Computed values

Calculations on Se8Ti4Zr (space group R-3m, rhombohedral) with r²SCAN yield an average net Bader charge per Zr atom of 1.94 e, an average net Bader charge per Ti atom of 1.63 e and an average net Bader charge per Se atom of -1.06 e.

With r²SCAN, we obtain for LiNaPuS3 (space group P2_1/m, monoclinic) an average net Bader charge per Na atom of 0.86 e, an average net Bader charge per Li atom of 0.91 e, an average net Bader charge per Pu atom of 1.95 e and an average net Bader charge per S atom of -1.24 e.

Calculations on CoGaRhV (space group F-43m, cubic) with r²SCAN yield an average net Bader charge per V atom of 1.15 e, an average net Bader charge per Co atom of -0.21 e, an average net Bader charge per Rh atom of -1.18 e and an average net Bader charge per Ga atom of 0.24 e.

With r²SCAN+rVV10, we obtain for Br8Ca3K2 (space group C2/m, monoclinic) an average net Bader charge per K atom of 0.86 e, an average net Bader charge per Ca atom of 1.56 e and an average net Bader charge per Br atom of -0.80 e.

With r²SCAN, we obtain for Ca8GaPt2 (space group C2/m, monoclinic) an average net Bader charge per Ca atom of 1.17 e, an average net Bader charge per Pt atom of -3.29 e and an average net Bader charge per Ga atom of -2.81 e.

Calculations on Fe2NbPt8 (space group C2/m, monoclinic) with r²SCAN yield an average net Bader charge per Nb atom of 1.73 e, an average net Bader charge per Fe atom of 0.95 e and an average net Bader charge per Pt atom of -0.45 e.

With r²SCAN, we obtain for SrCo2B2 (space group I4/mmm) an average net Bader charge per Sr atom of 1.38 e, an average net Bader charge per Co atom of -0.13 e and an average net Bader charge per B atom of -0.56 e.

Calculations on CoPt4 (space group R-3m, rhombohedral) with r²SCAN yield an average net Bader charge per Co atom of 0.56 e and an average net Bader charge per Pt atom of -0.14 e.

With r²SCAN+rVV10, we obtain for Cl10Cs3ORe2 (space group I4/mmm, tetragonal) an average net Bader charge per Cs atom of 0.88 e, an average net Bader charge per Re atom of 2.05 e, an average net Bader charge per O atom of -0.91 e and an average net Bader charge per Cl atom of -0.58 e.

With r²SCAN, we obtain for GaN2V4Zn (space group P-6m2, hexagonal) an average net Bader charge per V atom of 1.16 e, an average net Bader charge per Zn atom of -0.54 e, an average net Bader charge per Ga atom of -0.65 e and an average net Bader charge per N atom of -1.72 e.

With r²SCAN, we obtain for Ga4NiPt3Y2 (space group P-4m2, tetragonal) an average net Bader charge per Y atom of 1.84 e, an average net Bader charge per Ni atom of -0.26 e, an average net Bader charge per Pt atom of -1.59 e and an average net Bader charge per Ga atom of 0.33 e.

With r²SCAN, we obtain for PbSr (space group Cmcm, orthorhombic) an average net Bader charge per Sr atom of 1.33 e and an average net Bader charge per Pb atom of -1.33 e.

With r²SCAN, we obtain for Ac2AsO2 (space group P-1, triclinic) an average net Bader charge per Ac atom of 2.10 e, an average net Bader charge per As atom of -1.26 e and an average net Bader charge per O atom of -1.47 e.

Calculations on Tm2Mo3Si4 (space group P21/c) with r²SCAN yield an average net Bader charge per Tm atom of 1.49 e, an average net Bader charge per Mo atom of 0.18 e and an average net Bader charge per Si atom of -0.88 e.

With r²SCAN, we obtain for Ag5GaMg6 (space group Cmmm, orthorhombic) an average net Bader charge per Mg atom of 1.55 e, an average net Bader charge per Ag atom of -1.56 e and an average net Bader charge per Ga atom of -1.54 e.

With r²SCAN+U, we obtain for AgCuMnCl6 (space group C2/c) an average net Bader charge per Ag atom of 0.75 e, an average net Bader charge per Cu atom of 1.02 e, an average net Bader charge per Mn atom of 1.57 e and an average net Bader charge per Cl atom of -0.56 e.